At the PBEsol level, Ca2AsCl [P3m1] (+3% equibiaxial strain in (0001)) shows a lattice constant a of 4.442 Å, a lattice constant c of 7.077 Å, a density of 2.616 g/cm³, a mean distance to the nearest neighbour of 2.827 Å, a shortest distance from As to its first shell of neighbours of 2.864 Å and a longest distance from As to its first shell of neighbours of 2.987 Å. At the PBE level, scandium tantalate [Cmc21] shows a lattice constant a of 3.751 Å, a lattice constant b of 15.89 Å, a lattice constant c of 5.258 Å, a density of 6.143 g/cm³, a mean distance to the nearest neighbour of 1.969 Å and a shortest distance from O to its first shell of neighbours of 1.849 Å.